Simulation summary

compound	method	work of separation (WoS) [J/m^2]	closest atomic contact across the interface [Å]	interface dipole barrier [eV]
Pnma YAlO3(100) on R-3 MgTiO3(10-14)	r2SCAN+rVV10	2.17	1.95	0.00170